GaF3 (01-12) facet at its site of sixfold coordination, reaction Ga* + 3 F* + 3 CH3OH(g) → Ga vacancy + Ga(OCH3)3(g) + 3 HF(g) at a top Ga atom (originally bonded to 6 F), A = 2.01 nm² per surface cell by rev-vdW-DF2//r2SCAN+rVV10 (remark: r2SCAN+rVV10 missed its lab check on which materials etch) -> ΔE_overall per atom removed 4.36 eV
MgF2 (bulk) (P42/mnm), etch reaction MgF2(s) + CH3COOH(g) → MgF(CH3COO)(g) + HF(g) by RPBE//r2SCAN+rVV10 (remark: only r2SCAN+rVV10 has a lab check's verdict) -> ΔE_overall per atom removed 2.69 eV